DFT results

gaseous OBr2⁺ (doublet, cation of: oxygen dibromide) was studied in ωB97X-D3(BJ), where its distance from central O to ligand Br equals 1.765 Å and its Br–O–Br valence angle equals 120 deg.